Simulation summary

Compound; Case; Functional; Remark; Base-10 logarithm of the high-pressure-limit probability of reaction per collision at 100 °C; Base-10 logarithm of the high-pressure-limit probability of reaction per collision at 200 °C; Base-10 logarithm of the high-pressure-limit probability of reaction per collision at 300 °C; Base-10 logarithm of the high-pressure-limit probability of reaction per collision at 400 °C
the gas-phase protolysis SiH(CH3)(OCH3)2 + CH3OH → SiH(OCH3)3 + CH4; -; transition-state theory with Eckart tunneling on ωB97M-V//ωB97X-D3(BJ); this method missed its lab check on rates; -26.8; -22.5; -19.6; -17.6
protonolysis reaction AlH(CH3)2(g) + H2O2(g) → AlH(CH3)(OOH)(g) + CH4(g); -; transition-state theory with Eckart tunneling on ωB97M-V//ωB97X-D3(BJ); "this method missed its lab check on rates; overstated, as the saddle lies below the reactants"; -4.5; -4.6; -4.6; -4.6
gas-phase protolysis Nb((CH3)3CN)(N(CH3)2)3 + H2O2 → Nb((CH3)3CN)(N(CH3)2)2(OOH) + HN(CH3)2; -; transition-state theory with Eckart tunneling on ωB97M-V//ωB97X-D3(BJ); "this method missed its lab check on rates; part of the path wasn't followed, so the barrier may be higher; overstated, as the saddle lies below the reactants"; -1.3; -2.2; -2.8; -3.2
the gas-phase abstraction Ir(EtCp)(CO)2 + OH → Ir(cyclo[C(CHCH3)CHCHCHCH])(CO)2 + H2O; -; transition-state theory with Eckart tunneling on ωB97M-V//ωB97X-D3(BJ); "not checked against measurements; overstated, as the saddle lies below the reactants"; -2.6; -2.9; -3.1; -3.3
gas-phase abstraction Rh(MeCp)(chd) + NH2 → Rh(cyclo[C(CH2)CHCHCHCH])(chd) + NH3; chd: 1,3-cyclohexadiene; transition-state theory with Eckart tunneling on ωB97M-V//ωB97X-D3(BJ); not checked against measurements; -7.6; -7.1; -6.7; -6.4
gas-phase ligand exchange Rh(hfac)(CO)2 + Zn(C2H5)2 → Rh(C2H5)(CO)2 + Zn(C2H5)(hfac); hfac: hexafluoroacetylacetonate; transition-state theory with Eckart tunneling on ωB97M-V//ωB97X-D3(BJ); not checked against measurements; -8.9; -8.5; -8.2; -8.0
homogeneous gas reaction in which Sn(CH3)4 and Zn(C2H5)2 swap ligands to yield Sn(C2H5)(CH3)3 and Zn(C2H5)(CH3); -; transition-state theory with Eckart tunneling on ωB97M-V//ωB97X-D3(BJ); not checked against measurements; -24.6; -20.7; -18.1; -16.3
the gas-phase abstraction Ir(acac)3 + H → Ir(CH3C(O)CHC(CH2)O)(acac)2 + H2; acac: acetylacetonate; transition-state theory with Eckart tunneling on ωB97M-V//ωB97X-D3(BJ); not checked against measurements; -5.7; -4.9; -4.4; -4.0
gas-phase reaction of Ir(CH2CHCH2)(CO)2 with H2O giving the oxidative-addition product IrH(CH2CHCH2)(OH)(CO)2; -; transition-state theory with Eckart tunneling on ωB97M-V//ωB97X-D3(BJ); "this method missed its lab check on rates; may be far slower at low pressure"; -24.5; -20.3; -17.5; -15.6
gas-phase reaction of RhCl(CO)2 with GeH4 giving the oxidative-addition product RhH(GeH3)Cl(CO)2; -; transition-state theory with Eckart tunneling on ωB97M-V//ωB97X-D3(BJ); "this method missed its lab check on rates; in ωB97M-V at 300 °C it's limited by collisions, so only an upper bound; overstated, as the saddle lies below the reactants; may be far slower at low pressure"; 0.0; 0.0; 0.0; 0.0
insertion channel of the gas-phase GeH2 + SiHCl3 reaction leading to GeH3SiCl3; -; transition-state theory with Eckart tunneling on ωB97M-V//ωB97X-D3(BJ); "this method missed its lab check on rates; a lower saddle may exist; overstated, as the saddle lies below the reactants; may be far slower at low pressure"; -4.2; -4.2; -4.2; -4.2
oxidative addition of SiH2Cl2 to Ir(hfac)(CO)2 in the gas phase, giving IrH(SiHCl2)(hfac)(CO)2; hfac: hexafluoroacetylacetonate; transition-state theory with Eckart tunneling on ωB97M-V//ωB97X-D3(BJ); "this method missed its lab check on rates; may be far slower at low pressure"; -12.7; -11.3; -10.4; -9.7